## SnGeTiSiO8 (Imm2), phosphorus replacing oxygen (next to 1 Ge, 1 Si and 1 Ti), substituted fraction x = 1/24
MACE-MPA-0 (machine-learned potential) results
energy of substitution: 6.9 eV

## cubic BaF2 (Fm-3m), Pb substituting for Ba, 1 in 8
LAK results
remark: doubtful: it includes the strain energy of another functional's geometry
energy of substitution: 4.6 eV

## InGaAlBSb4 (Cm), Ge substituting for Ga, 1 in 4
SevenNet-0 (machine-learned potential) results
energy of substitution: 0.4 eV

## hafnium zirconium tin sulfide HfZrSnS6 (P3m1), bismuth replacing zirconium, substituted fraction x = 1/4
DFT (PBE) results
remark: doubtful: it includes the strain energy of another functional's geometry
energy of substitution: 5.4 eV

## Mo3InSe3 (P63/m), Ga substituting for In, 1 in 4
DFT (PBEsol) results
remark: doubtful: it includes the strain energy of another functional's geometry
energy of substitution: 0.3 eV

## ScCd3 (P63/mmc), Lu substituting for Sc, 1 in 6
DFT (PBEsol) results
energy of substitution: 0.1 eV

## TaMoS2Se2 (P-6m2), chlorine replacing sulfur, substituted fraction x = 1/8
DFT-LDA results
remark: doubtful: it includes the strain energy of another functional's geometry
energy of substitution: -0.7 eV

## Hf2Zr2CN3 (R3m), O substituting for N (next to 6 Zr), 1 in 12
DFT (r2SCAN) results
remark: doubtful
energy of substitution: -1.7 eV

## lanthanum silver oxide LaAgO2 (R-3m), barium replacing lanthanum, substituted fraction x = 1/7
DFT (PBE) results
energy of substitution: 3.8 eV

## TiS2 (I41/amd), Ga substituting for Ti, 1 in 8
PET-OMat-S (machine-learned potential) results
energy of substitution: 3.4 eV

## MgAl3 (Cmmm), Zn substituting for Mg, 1 in 8
DFT (PBEsol) results
energy of substitution: 0.1 eV

## NbMoB4 (P6/mmm), Ta substituting for Nb, 1 in 4
rev-vdW-DF2 results
remark: doubtful: it includes the strain energy of another functional's geometry
energy of substitution: 0.2 eV

## LiBeIrCu (F-43m), Ag substituting for Cu, 1 in 8
DFT (r2SCAN) results
energy of substitution: 0.5 eV

## BeZnO2 (P3m1), Cu substituting for Be, 1 in 9
PBE+D3(BJ) results
remark: doubtful: it includes the strain energy of another functional's geometry
energy of substitution: 4.6 eV

## K4Cl3Br (R-3m), Sr substituting for K (next to 6 Cl), under +1% of biaxial strain in the (0001) plane ({111} on the underlying cubic axes), 1 in 16
DFT (PBE) results
remark: doubtful: it includes the strain energy of another functional's geometry
energy of substitution: 1.0 eV

## Hg2Zn4Se3Te3 (P3m1), iodine replacing tellurium (site 2 of 3), substituted fraction x = 1/9
DFT (PBE) results
remark: doubtful: it includes the strain energy of another functional's geometry
energy of substitution: 0.5 eV

## ordered Ge0.0625Si0.9375 (Cm), phosphorus replacing silicon (site 3 of 15), substituted fraction x = 1/45
PET-MAD-S 1.6 (machine-learned potential) results
energy of substitution: 0.1 eV

## BN (boron nitride), oxygen replacing nitrogen in a sheet, substituted fraction x = 1/16
DFT (PBEsol) results
energy of substitution: 1.7 eV

## ZrSnS4 (Imma), P substituting for S (next to 1 Sn and 2 Zr), 1 in 16
PET-OMat-S (machine-learned potential) results
energy of substitution: 2.3 eV

## ordered Hf0.5Ti0.5S2 (P3m1), vanadium replacing titanium, substituted fraction x = 1/4
r2SCAN+D3(BJ) results
energy of substitution: 1.8 eV

## cubic cadmium telluride, gallium replacing cadmium, substituted fraction x = 1/16
DFT (PBEsol) results
energy of substitution: 1.0 eV

## TiSiC2 (P3m1), Nb substituting for Ti (site 3 of 3), 1 in 9
DFT (r2SCAN) results
energy of substitution: 0.7 eV

## Pd-Ni-Zn compound PdNiZn2 (Pmmm), iron replacing palladium, substituted fraction x = 1/8
DFT (PBE) results
energy of substitution: 1.6 eV

## RhO2 (P42/mnm), Cl substituting for O, 1 in 16
DFT (PBEsol) results
remark: doubtful: it includes the strain energy of another functional's geometry
energy of substitution: 2.2 eV

## hafnium titanium nitride HfTiN (Cmmm), niobium replacing hafnium, substituted fraction x = 1/8
DFT (r2SCAN) results
remark: doubtful: it includes the strain energy of another functional's geometry
energy of substitution: 0.6 eV

## Cd2SbTaAs4 (Pmm2), silicon replacing arsenic (next to 2 Cd and 2 Sb), substituted fraction x = 1/16
PET-MAD-S 1.6 (machine-learned potential) results
energy of substitution: 0.6 eV

## Si3GeO8 (R-3), Sb substituting for Si, 1 in 6
AM05 results
remark: doubtful: it includes the strain energy of another functional's geometry
energy of substitution: 6.1 eV

## ordered Sc0.6In0.4N (C2/m), zirconium replacing indium, substituted fraction x = 1/6
WC results
remark: doubtful: it includes the strain energy of another functional's geometry
energy of substitution: -4.3 eV

## Y2CO (R-3m), Cl substituting for O, 1 in 7
SevenNet-l3i5 (machine-learned potential) results
energy of substitution: 2.9 eV

## BiInS3, Ge substituting for In in a sheet, 1 in 7
DFT (PBEsol) results
energy of substitution: 1.2 eV

## GeSb2Te4 (GST124) (R-3m), gold replacing germanium, substituted fraction x = 1/4
DFT (PBE) results
remark: doubtful: it includes the strain energy of another functional's geometry
energy of substitution: 0.2 eV

## Ta-Ti-Al compound TaTiAl8 (P2/m), boron replacing aluminum (site 1 of 4), substituted fraction x = 1/32
r2SCAN+SOC results
remark: doubtful: it includes the strain energy of another functional's geometry
energy of substitution: 1.6 eV